| Crystal | Space group | Theory | Remark | Result |
|---|---|---|---|---|
| ScCrMn | Amm2, #38 | GGA-PBE | - | calculated band gap on the k-point mesh, which may exceed the true gap (0 if below 0.1 eV) 0.00 eV |
| CaCdAlSi2 | P3m1 | MACE-MPA-0 (machine-learned potential) | without LO-TO splitting | highest-frequency Γ mode without LO–TO splitting 271 1/cm |